Calculated properties

| Formula | Space group | Case | Method | Remark | Result |
|---|---|---|---|---|---|
| Zn2Rh4TiMg | P4/mmm | P4/mmm atomic arrangement with 67% mixed pairs | r2SCAN+SOC | - | density of states within about 0.4 eV of the Fermi energy 0.388 states/eV per atom |
| Ni9Co2Mn | P4/mmm | at 4 GPa | LDA+SOC | doubtful | density of states within about 0.4 eV of the Fermi energy 1.374 states/eV per atom |
| TiVS2 | P312 | - | SCAN | - | density of states within about 0.4 eV of the Fermi energy 0.718 states/eV per atom |
| Pt4Zr2HfGe4 | Immm | at 6 GPa | r²SCAN | doubtful: the average over energy may be far from the value at the Fermi level itself, and can even change the other way | density of states within about 0.4 eV of the Fermi energy 0.295 states/eV per atom |
| chromium diarsenide (CrAs2) | Pa-3 | - | PBEsol+SOC | - | density of states within about 0.4 eV of the Fermi energy 0.867 states/eV per atom; maximum local spin moment 2.823 μB; maximum magnitude of the site-projected orbital moment 0.028 μB |
| Ni2AuCuSn4 | P-3m1 | - | LDA | - | density of states within about 0.4 eV of the Fermi energy 0.423 states/eV per atom |
| Al8Mn4U | I4/mmm | - | LDA | - | density of states within about 0.4 eV of the Fermi energy 1.125 states/eV per atom; spin polarization near E_F 27.13 %; maximum local spin moment 1.268 μB |
| PdMoTe4 | P21/c | - | r²SCAN | - | density of states within about 0.4 eV of the Fermi energy 0.602 states/eV per atom; Hill-averaged shear modulus G_H 48.66 GPa; polycrystalline Young's modulus (Hill) 123.0 GPa; Poisson's ratio ν_H in the Hill approximation 0.264; longitudinal sound speed in the polycrystalline material 4.335 km s⁻¹; transverse sound velocity v_t of the polycrystalline aggregate 2.456 km s⁻¹ |